Computed values

* tetragonal Fe2ThO4 [No. 141]: r²SCAN+U formation energy from the elements -2.5 eV/atom
* Na2S [P21/m]: HSE06 theoretical Eg (direct) 3.09 eV
* monoclinic Cu3Fe2CrO6 [No. 12]: r²SCAN+U maximum atomic magnetic moment μ_max 3.98 Bohr magnetons, magnetisation μ0M 0.00 T, FM stabilisation energy against the most favourable competing order -19 meV per magnetic atom
* orthorhombic Cs3NbO4 [No. 44]: HSE06 theoretical Eg (direct) 5.01 eV
* monoclinic Mn7Rh2 [No. 12]: r²SCAN volume per atom 14 Å³/atom
* tetragonal Lu3MgH4 [No. 123]: r²SCAN ρ_calc 7.98 g/cm^3, energy relative to the most stable decomposition products 14 meV per atom, atomization energy per atom 3.57 eV/atom, total DOS at the Fermi energy 0.30 per eV per atom
* rhombohedral MgPtO3 [No. 148]: PBEsol constant-volume pressure rise per kelvin at room temperature from DFT-PBEsol 3.19 MPa/K
* hexagonal TiTaGaC [No. 186]: r²SCAN ρ_calc 9.29 g/cm^3, atomization energy per atom 6.45 eV/atom, total DOS at the Fermi energy 0.398 per eV per atom
* orthorhombic Li2GeIrO6 [No. 34], transition: Néel: r²SCAN fit to orders, Monte Carlo Néel temperature from energy mapping 173 K
* tetragonal RuIrZn2 [No. 123]: r²SCAN volume per atom 14 Å³/atom
* monoclinic FeNbBr6 [No. 5]: PBE+U formation energy from the elements -0.8 eV/atom
* hexagonal Hf6FeAl2 [No. 189]: r²SCAN theoretical E_gap 0.0 eV
* monoclinic BaFe(SO4)2 [No. 12]: PBEsol+U+V (U and V by linear response) highest PBEsol+U+V on-site magnetic moment 3.44 Bohr magnetons
* monoclinic CuMn2Cl6 [No. 12]: r²SCAN+U+rVV10 theoretical E_gap 0.0 eV
* Cs2Li2Hg3S5 [Cm]: r²SCAN+rVV10 volume per atom 26 Å³/atom
* cubic BaHfS3: GW (G0W0 from r²SCAN) theoretical E_gap 1.8 eV
* orthorhombic RbMnFeSe3 [No. 20]: r²SCAN ρ_calc 4.25 g/cm^3, energy relative to the most stable decomposition products 20 meV per atom, atomization energy per atom 3.63 eV/atom
* AuCu3-type YSn3: PBE magnetization M 0.0 μ_B/atom
* rhombohedral Ni(OH)3 [No. 161]: r²SCAN+U+rVV10 ρ_calc 3.79 g/cm^3, energy relative to the most stable decomposition products 45 meV per atom, total DOS at the Fermi energy 0.08 per eV per atom
* tetragonal FeBe3 [No. 139]: r²SCAN maximum atomic magnetic moment μ_max 1.63 Bohr magnetons, magnetisation μ0M 0.00 T, magnitude of the spin polarisation P at the Fermi energy 0.0 %, FM stabilisation energy against the most favourable competing order -61 meV per magnetic atom
* orthorhombic Ba2LaInO5 [No. 46]: r²SCAN ρ_calc 5.86 g/cm^3, energy relative to the most stable decomposition products 73 meV per atom, atomization energy per atom 5.48 eV/atom
* tetragonal CsAg2Bi [No. 141]: r²SCAN+rVV10 formation energy from the elements 0.0 eV/atom
* orthorhombic Ni3Bi2S2 [No. 63], without spin polarization: r²SCAN ρ_calc 8.48 g/cm^3, atomization energy per atom 3.79 eV/atom, total DOS at the Fermi energy 0.39 per eV per atom [measured: Ni3Bi2S2 (parkerite, Pmc21): density 8.4 g/cm³]
* NaMgN [P4/nmm]: r²SCAN+rVV10 formation energy from the elements -0.5 eV/atom
* monoclinic Ca2NiTcO6 [No. 14]: r²SCAN+U magnetization M 0.1 μ_B/atom
* TlOF [Pca21]: r²SCAN magnetization M 0.0 μ_B/atom
* tetragonal Li3CuS2 [No. 115]: r²SCAN formation energy from the elements -1.2 eV/atom
* Mn3Ni3Ga2 [P-6m2]: r²SCAN ρ_calc 7.92 g/cm^3, energy relative to the most stable decomposition products 124 meV per atom, atomization energy per atom 3.89 eV/atom, total DOS at the Fermi energy 0.46 per eV per atom
* monoclinic Sr2SiSe4 [No. 4]: PBE volume per atom 29 Å³/atom
* tetragonal TiTaRe [No. 107]: r²SCAN formation energy from the elements -0.3 eV/atom
* cubic CrSCl [No. 216]: PBE ρ_calc 3.15 g/cm^3, energy relative to the most stable decomposition products 34 meV per atom, atomization energy per atom 3.77 eV/atom
* tetragonal Hf2Ta3C5 [No. 139]: r²SCAN ρ_calc 13.76 g/cm^3, energy relative to the most stable decomposition products 22 meV per atom, atomization energy per atom 8.33 eV/atom, total DOS at the Fermi energy 0.27 per eV per atom